Calculated properties

amorphous HfO2 with a surface OH density of 6.7 nm⁻², surface O atom (bonded to H and Hf; accepting an H bond from O, donating an H bond to O; 1.5 Å below the surface's top heavy atom; one of 2 alike); HSE06 ΔSCF on r2SCAN+rVV10 geometries (remark: its lab check passed, but had no case like this; one small patch, and a learned potential made the glass); O 1s binding energy (referenced to the vacuum level, calibrated to one measured line) 535.17 eV; O 1s binding energy shift relative to the substrate peak 0.82 eV
single Cu atom on free-standing monolayer 1H-MoSe2 with one Se of the top layer substituted by O; HSE06+rVV10 on r2SCAN+rVV10 geometries (remark: not checked against measurements; the path crosses beside the opening); Ea for penetration of the sheet from above, from the landing site 1.78 eV; activation energy for passing through the sheet from below, starting from the landing site 1.80 eV
hydroxylated α-Al2O3(0001), with 15.3 bridging OH per nm², band of the bend of OH bonded to two Al (the higher in wavenumber of 2 such; one mode per cell) at the reacting site before the step O-H* + SiH2Cl2 → O-SiH2Cl* + HCl, 1.4 nm² cell; rev-vdW-DF2 (remark: such values missed their lab check in r2SCAN+rVV10); ν̃_harm 907 cm-1
am-InGaZnO4, O atom (bonded to 2 In and 2 Ga at 1.88 to 2.63 Å), defect-free, quenched sample 7; r2SCAN (remark: such values missed their lab check; a learned potential made the glass); electric quadrupole coupling constant C_Q of the O-17 nucleus -2.95 MHz; EFG asymmetry parameter η 0.71
zinc- and tantalum-codoped wurtzite GaN, with 8.33% and 4.17% of cation sites occupied, respectively, stress-free, one quasi-random Ga42Zn4Ta2N48 cell, single domain; r2SCAN (remark: not checked against measurements); e33 0.79 C/m²; e31 -0.38 C/m²; e15 -0.26 C/m²; effective e31 of a clamped film -0.60 C/m²
Cl-covered GaAs(110) at a coverage of 4.4 Cl atoms/nm², starting from the clean surface, reaction Cl(g) → Cl(surface), 1.35 nm² cell; rev-vdW-DF2//r2SCAN+rVV10 (remark: r2SCAN+rVV10 missed its lab check on metals; a rebuilt layer, which a real surface needn't reach); average reaction energy from zero to this coverage -3.17 eV
isolated S⁰–Lu⁰ atom pair, lowest electronic state found, spin-unrestricted; scalar-relativistic r2SCAN (remark: spin-contaminated, so the true ground state's may differ); net number of unpaired electrons at 1.2 Å 1
reaction RuCl4* + AlCl2* → AlCl3* + RuCl3* on the Al-terminated RuAl(100) surface; harmonic transition-state theory on rev-vdW-DF2 (remark: this method missed its lab check on barriers; a bond is so stretched that an adsorbate may be little more than its pieces; the saddle is only one stage's, and another may be higher; DFT didn't follow the whole path); log10 of the site-normalized backward rate constant in s⁻¹ at unit coverages, 300 °C 2.8
isolated TiO2(101) slab of 4 cation layers cleaved from bulk anatase (I41/amd), in-plane lattice relaxed, with areas as cut, bare; PBEsol on r2SCAN+rVV10 geometries (remark: not checked against measurements); surface formation energy (mean of both faces) 0.57 J/m²; magnitude of the vacuum-level offset between the two faces 0.00 eV
SiCl3* → SiCl2* + Cl* on Ir(111); rev-vdW-DF2 (remark: this method missed its lab check); Ea from the adsorbed reactant 0.35 eV
silicon (100)-(2×1) with a single hydrogen on each dimer atom, etch step (*Si)SiF3 + HF(g) + H2O(g) → *SiH + H2O(g) + SiF4(g) (HF breaking the last Si-Si back bond, with H2O as the proton's relay; once the site has reacted with 2 HF), 1.18 nm² cell; ωB97M-V//r2SCAN+rVV10 with a CCSD(T) cluster correction (remark: not checked against measurements); pre-reaction coadsorption energy of both molecules, negative when bound -0.77 eV; overall reaction energy, separated reactants to separated products -1.54 eV; reaction energy before product desorption, relative to the separated reactants -2.02 eV; E_des,total (both gaseous products) 0.49 eV
gaseous RhCp(PF3), name: (cyclopentadienyl)(trifluorophosphine)rhodium; r2SCAN-D4//ωB97X-D3(BJ) (remark: not checked against measurements); negative-ion vertical detachment energy 2.15 eV
the aqueous equilibrium [Cu(C4H4O6)(H2O)3] ⇌ [Cu(C4H3O6)(H2O)3]⁻ + H⁺, ligand, in any protonation state: L-tartrate; ωB97M-V/C-PCM//B3LYP-D4 with no outer waters and a literature proton hydration energy (remark: the same calculation in ωB97M-V/SMD missed its lab check); acid dissociation exponent at 25 °C 9.5
OH-terminated amorphous SiO2 (4.1 OH nm⁻²), reaction O-H* + Hf(NMe2)4 → O-Hf(NMe2)3* + HNMe2 (Hf(NMe2)4 = tetrakis(dimethylamido)hafnium) at a full inhibitor layer of trimethoxy(phenyl)silane (bound by SiPh(OMe)3 + H* → SiC8H11O2* + CH4O; 2.1 per nm²), less one molecule per cell,, 1.45 nm² cell; r2SCAN+rVV10 (remark: an unconfirmed saddle; one patch of a glass that a learned potential made; the reference layer relaxed to a lower form; the slab has a lower form); H–N distance of the forming or breaking bond in the activated complex 2.07 Å; Hf–O distance of the forming or breaking bond in the activated complex 2.76 Å; O–H distance of the forming or breaking bond in the activated complex 0.99 Å; Hf–N distance of the forming or breaking bond in the activated complex 2.08 Å
the reaction SiH2* → SiH* + H* on Si-terminated TiSi(210) (axes b < c < a); harmonic transition-state theory on rev-vdW-DF2 (remark: this method missed its lab check on barriers); 200 °C forward rate constant, log10(k/s⁻¹) 7.6; 300 °C forward rate constant, log10(k/s⁻¹) 8.7; 400 °C forward rate constant, log10(k/s⁻¹) 9.4; log10 of the site-normalized backward rate constant in s⁻¹ at unit coverages, 300 °C 10.4
H-terminated Ge(110) (one H per surface Ge atom), etch step (*Ge)(*GeH)2GeH + H2O(g) + NH3(g) → (*Ge)(*GeH)2Ge(OH) + H2(g) + NH3(g) (H2O replacing H, with NH3 as the proton's relay), 1.36 nm² cell; r2SCAN+rVV10; μ⊥(TS) − μ⊥(initial surface) per cell, positive toward the vacuum 0.71 e Å; Hirshfeld atomic charge q(Ge) of the reacting atom at the TS 0.16 e; Hirshfeld atomic charge q(O) of the reacting atom at the TS -0.30 e; Hirshfeld atomic charge q(N) of the reacting atom at the TS -0.10 e; outward dipole difference per cell, μ_final − μ_initial, between the surfaces after and before the step, with any gaseous product desorbed -0.12 e Å
gaseous WO(N(CH3)2)Cl3; ωB97X-D3(BJ); permanent electric dipole moment (μ) 6.11 D
4H-SiC, B_i, 4H polytype, charge +3, atom: Si with 4 C at 1.83 to 1.94 Å and 1 B at 2.31 Å, 2.3 Å from the defect; r2SCAN ΔSCF (remark: such values missed their lab check; the frozen core may make Si's shifts 10 to 20% too large); Si 2p XPS chemical shift vs. the equivalent site in the defect-free crystal 1.68 eV; Si 2p core-level shift with respect to the site-averaged pristine bulk value 1.66 eV; Si 2p BE shift due to initial-state effects, relative to the same lattice site in the pristine bulk 1.70 eV; ΔEB(Si 2p) due to final-state effects (vs. the same site in the pristine host) -0.02 eV
single Mo adatom at a close-packed Mo(110) step with W occupying half of the edge sites in alternation; transition-state theory on r2SCAN+rVV10 (remark: this method missed its lab check on barriers; the slab's magnetism may be an artefact; the added element's arrangement is assumed); single-path hop rate of a step-attached adatom along the step foot at 25 °C 0.53 s⁻¹; single-path hop rate of a step-attached adatom along the step foot at 100 °C 200 s⁻¹; single-path hop rate of a step-attached adatom along the step foot at 250 °C 170000 s⁻¹; single-path hop rate of a step-attached adatom along the step foot at 400 °C 7.2e+06 s⁻¹
bare Cu(111), reaction C4H10O3P* → C4H10O2P* + O* at a full inhibitor layer of butylphosphonic acid (bound by BuPO3H2 → PC4H10O3* + ½ H2; 5.4 per nm²), 1.48 nm² cell; transition-state theory on rev-vdW-DF2//r2SCAN+rVV10 (remark: r2SCAN+rVV10 missed its lab check on layers' densities and losses; other bonds change too); forward Arrhenius activation energy at 250 °C 2.23 eV; log10 of the forward rate constant in s⁻¹ at 250 °C -8.2; log10 of the forward turnover frequency in s⁻¹ at 250 °C, neglecting the reverse reaction -8.2
gaseous TaOCl⁺, doublet, cation of: chlorooxotantalum; ωB97X-D3(BJ); zero point energy (ZPE) 0.112 eV
substrate-free ZrO2 film 8 cation layers thick, cut parallel to the (011) plane of the antipolar Pbca crystal, indexed on a 10.1 × 5.3 × 5.1 Å cell, with 6 H2O taken up on each face per 74 Å² cell; PBEsol on r2SCAN+rVV10 geometries (remark: the same calculation in r2SCAN+rVV10 missed its lab check); surface formation energy (mean of both faces, relative to the crystal and free H2O at 0 K) -0.23 J/m²; total-energy change on adsorption per H2O added to the pristine slab (negative if stabilizing) -1.415 eV
C atom adsorbed on Ru(0001) at a CO precoverage of 5.9 nm⁻², 1.02 nm² cell; r2SCAN+rVV10//rev-vdW-DF2 (remark: the same calculation in rev-vdW-DF2 missed its lab check on clean surfaces); ΔEf [CH4(g)/H2(g) reference] 1.29 eV; ΔΔE_ads vs. clean surface (positive = weaker binding) 0.16 eV
OH-covered Cu2O(100) (5.6 bridging OH per nm²), a model for native Cu oxide, tricarbonyl(trimethylenemethane)ruthenium adsorbed on a full inhibitor layer of acetylacetone (enol) (bound by Hacac + OH* → C5H7O2* + H2O; 2.8 per nm²), 1.43 nm² cell; optB88-vdW//r2SCAN+rVV10 (remark: not checked against measurements); adsorption energy for molecular (undissociated) adsorption, negative if favourable -0.56 eV